Computed values

amorphous SiO2 with 4.1 OH per nm², dicobalt hexacarbonyl tert-butylacetylene adsorbed, 1.45 nm² cell | r²SCAN+rVV10 (remark: not checked against measurements; one patch of a glass that a learned potential made; the slab has a lower form) | non-dissociative adsorption energy (negative if bound): -1.11 eV
bare (111)-oriented Cu2O surface, ordered monolayer of the phosphonic acid C2H7O3P (R-PO(OH)2 → RPO3H* + H*, R = ethyl, H* on a surface anion), 4.84 molecules/nm², 3 per cell | optB88-vdW on rev-vdW-DF2 geometries (remark: not checked against measurements; a non-stoichiometric surface may be more stable; not every molecule is bonded to the surface; protons moved, so the layer isn't quite the equation's product; includes a rearrangement of the surface) | monolayer formation energy per molecule from the uncoated substrate and the vapor (negative values favorable): -2.28 eV
the (334)[1-10] symmetric tilt grain boundary in C11b WSi2 | PBEsol + Landauer transport (remark: the same calculation in r2SCAN missed its lab check on pure metals' clean boundaries; sensitive to the cell, as the crystal has few channels) | specific resistance: 14.7 fΩ m² | ⟨R⟩, average electron reflection probability: 69.0 % | Landauer–Büttiker conductance per unit area: 0.04705 ×10¹⁵ S/m²
an isolated pair of neutral Sc and As atoms, lowest electronic state found, spin-unrestricted | scalar-relativistic r²SCAN | ⟨S²⟩ at 0.25 Å: 0.00 | ⟨S²⟩ at 0.3 Å: 0.00 | ⟨S²⟩ at 0.35 Å: 0.00 | ⟨S²⟩ at 0.4 Å: 0.00 | ⟨S²⟩ at 0.45 Å: 2.01 | ⟨S²⟩ at 0.5 Å: 2.01
adsorbate-free W(110), Cl atom (in Cl3MoO; bonded to Mo, and to 2 W of the surface) of the adsorbed product of the step MoOCl4 → MoOCl3* + Cl*, adsorption density 0.88 nm⁻² | r²SCAN ΔSCF on r²SCAN+rVV10 geometries (remark: not checked against measurements; not fully relaxed in its magnetic state; the product may have lower forms) | Cl 2p3/2 binding energy plus the adsorbate-free surface's work function minus the 2p3/2 binding energy of Cl bonded to Mo in gaseous MoOCl4: -1.70 eV | initial-state component of the Cl 2p3/2 binding energy shift with respect to Cl bound to Mo in gaseous MoOCl4, vacuum-referenced by adding the adsorbate-free surface's work function: 0.60 eV | final-state contribution to the Cl 2p3/2 core-level shift relative to Cl bonded to Mo in gas-phase MoOCl4, with the work function of the adsorbate-free surface added: -2.30 eV
(0001) face of ruthenium with 25% of its hcp hollows filled by oxygen in a 2×2 superstructure, Cl atom (bonded to H, and to Ru of the surface; donating an H bond to O) of intact adsorbed HCl, adsorption density 0.99 nm⁻² | r²SCAN on r²SCAN+rVV10 geometries (remark: at best metastable, as a reacted form is lower) | Bader atomic charge q(Cl) in the electronic ground state: -0.35 e | Bader charge on core-ionised Cl, counting the hole's positive charge: 0.10 e | core-hole-induced increase in the adsorbate's Bader electron count (overestimates CT): 0.43
amorphous oxide with a metal composition of In:Ga:Zn = 2:1:1, O atom (bonded to 1 In, 1 Ga and 1 Zn; 3.63 Å from the defect) at an O vacancy (charge +2; the missing O was bonded to 1 In, 1 Ga and 1 Zn; nearest metals Ga at 2.1 Å, Zn at 2.1 Å, In at 2.3 Å, In at 3.7 Å and In at 3.8 Å) | LAK on r²SCAN geometries (remark: such values missed their lab check; a learned potential made the glass) | ¹⁷O C_Q: 3.73 MHz
the gas-phase dissociation WCl5(SH) → WCl5 + SH | PBE0-D3(BJ)//ωB97X-D3(BJ) (remark: not checked against measurements) | ΔE_diss(0 K): 1.44 eV
an adlayer of AlF on Al/Co-terminated CoAl(110), 0.91 nm² cell | RPBE//rev-vdW-DF2 (remark: not checked against measurements; lies above a mixture of thinner and denser layers in rev-vdW-DF2; the program warned about an electronic state) | average binding energy per adsorbate at 4.4 per nm², with negative meaning bound: -2.49 eV
reaction AlI* → Al* + I* on Al-terminated θ-CuAl2(001) | RPBE//rev-vdW-DF2 | barrier height from the adsorbed reactant to the transition state: 0.09 eV | transition-state energy relative to the gas-phase reactant: -1.42 eV
polar orthorhombic HfO2 (space group 29) with a cation-site Si fraction of 3.12%, zero external stress, one special quasi-random Hf31SiO64 cell, domain-wall-free switching with interchange of the spacer and polar layers | r2SCAN (remark: not checked against measurements) | total energy change on polarization reversal with the dopant configuration frozen: 0.1 meV per formula unit | spontaneous polarization P_s (half the switched charge along c): 46.4 μC/cm²
4H-SiC (space group P63mc), Cl on C's site, on the hexagonal site of C, net spin 1 μB at charge 0 and 0 μB at charge -1 | r2SCAN (remark: this method missed its lab check) | charge-state transition level (-1/0) referenced to the VBM: 2.41 eV | charge-state transition level (-1/0) under the CBM: 0.20 eV
AsCNb2 MAX phase (space group P63/mmc), relaxed using the r2SCAN functional | PBEsol + Boltzmann transport with a constant mean free path (remark: not checked against measurements) | transverse Lorentz-force magnetoresistance Δρ/ρ (mean over three axes, B × MFP = 100 T nm): 0.78 % | transverse Lorentz-force magnetoresistance Δρ/ρ (mean over three axes, B × MFP = 1000 T nm): 27 % | orbital LMR at B × MFP = 100 T nm (mean of three axes): 0.48 % | orbital LMR at B × MFP = 1000 T nm (mean of three axes): 14 %
loss of chlorine from SiCl3N(C(CH3)(NCH3))(CH3)* to form SiCl2N(C(CH3)(NCH3))(CH3)* and Cl* on the Si-terminated (111) facet of CoSi2 | harmonic transition-state theory on rev-vdW-DF2 (remark: this method missed its lab check on barriers; the saddle is mainly another motion than the bond's breaking) | log10 k_b (s⁻¹ per site, unit coverages) at 300 °C: -8.1 | log10 of the reaction probability per gas-surface collision at 300 °C: -9.1
indium gallium oxide (amorphous, 1 In per 1 Ga), O atom (bonded to 2 In and 1 Ga; 3.50 Å from the defect) at interstitial H (charge -1; as H on metal; nearest metals In at 1.9 Å, In at 2.0 Å, Ga at 2.6 Å, In at 2.9 Å and Ga at 3.4 Å) | LAK on r²SCAN geometries (remark: such values missed their lab check; a learned potential made the glass; usually not the lowest form at this charge; includes a lasting rearrangement of the glass) | ¹⁷O C_Q: 3.59 MHz
amorphous HfO2 surface with an OH density of 6.7 nm⁻², tetrakis(dimethylamido)hafnium adsorbed on a full inhibitor layer of methanesulfonic acid (bound by MeSO3H + OH* → CH3SO3* + H2O; 4.2 per nm²), 1.19 nm² periodic slab, gas held at 10 Pa | transition-state theory on r²SCAN+rVV10 (remark: not checked against measurements; one patch of a glass that a learned potential made; with estimated vibrations) | log10 θ_eq of the intact molecule at 250 °C, neglecting reactions: -13.6
defect complex V_O + 2 H near the heterointerface of an amorphous HfO2 film on amorphous InGaZn4O7, 0.6 Å from interface 1 on the amorphous InGaZn4O7 side | HSE06 (remark: one site in one model; not checked against measurements) | binding energy of 2 H relative to free atoms (positive = bound), in charge state +1 before and after: 3.84 eV | binding energy of 2 H relative to free atoms (positive = bound), in charge state 0 before and after: 4.56 eV
H–Si(100)(2×1) with one Si–H bond per dimer atom, surface Si atom (bonded to H and 2 Si, and to O of the adsorbate; 0.1 Å above the adsorbate-free surface's top heavy atom; one of 2 alike) beside reacted H2O2 (split into O (on Si) and H2O (with no bond to the surface)), adsorption density 0.85 nm⁻² | HSE06 ΔSCF on r²SCAN+rVV10 geometries (remark: other products may be lower) | BE(Si 2p3/2) relative to E_vac of the surface prior to adsorption (single-line experimental calibration): 105.13 eV | Si 2p3/2 binding energy shift relative to the substrate peak: 1.22 eV
gaseous GeHMeCl, name: chlorohydrido(methyl)germanium | ωB97X-D3(BJ) | ZPVE: 1.231 eV | harmonic wavenumber of the lowest-frequency vibration: 122 cm^-1 | highest ν_harm: 3181 cm^-1
a-InGaZnO4 at a low density of 5.53 g/cm³, O atom (bonded to 2 In, 1 Ga and 1 Zn; 3.04 Å from the defect) at interstitial H (charge -1; as H on metal; nearest metals In at 1.8 Å, In at 2.3 Å, Ga at 3.2 Å, Zn at 3.5 Å and Ga at 3.5 Å) | HSE06 on r²SCAN geometries (remark: such values missed their lab check; a learned potential made the glass; usually not the lowest form at this charge; the sign means little, as η is near 1) | ¹⁷O C_Q: -2.52 MHz
MoH2Cp adsorbed on Si-terminated hexagonal MoSi2(10-11) | RPBE//rev-vdW-DF2 (remark: the same calculation in rev-vdW-DF2 missed its lab check) | E_form (ref. Mo(s), CH4(g), H2(g)): 5.04 eV
Mg-Hf co-doped h-BN-like AlN (8.33% Mg, 8.33% Hf of cation sites), constrained to be planar, zero external stress, random alloy modelled by one Al40Mg4Hf4N48 SQS | HSE06 on r²SCAN+rVV10 geometries (remark: this method missed its lab check) | calculated band-gap energy (counting any defect levels): 3.43 eV
gaseous PbOCl, name: chlorooxolead | ωB97X-D3(BJ) | harmonic vibrational frequency of mode 1 of 3 (ascending order): 120 cm^-1 | harmonic vibrational frequency of mode 2 of 3 (ascending order): 332 cm^-1 | harmonic vibrational frequency of mode 3 of 3 (ascending order): 534 cm^-1
α-GaN, substitutional Sb on the N site, most stable configuration of each charge state | HSE06 (remark: the spin is unsure; it may have changed its form; not checked against measurements) | E_form(ε_biax = +2%) − E_form(ε_biax = 0), (001) plane, q = +2, E_F = E_V: -794 meV